Task: estimate the GGA-PBEsol result for KScTi2O6 (space group C2/c).
Answer: heat of formation -3.01 eV atom⁻¹

Q: What does r²SCAN+SOC give for trigonal InB$_{3}$N$_{4}$ (space group P3m1) (remark: doubtful: it includes the strain energy of another functional's geometry)?
A: The heat of formation is -0.35 eV atom⁻¹.